First-principles data

amorphous Ge77Ba23 oxide
functional: r2SCAN
remark: a learned potential made the glass
static dielectric constant: 9.50

amorphous Si75P10B9Y6 oxide
functional: r²SCAN+rVV10
remark: a learned potential made the glass
mass density (ρ): 2.422 g/cm3
Young's modulus E: 62.0 GPa
mean number of nearest neighbours around a cation: 4.03
average bond distance: 1.648 Å
energy of formation from the elements: -2.89 eV/atom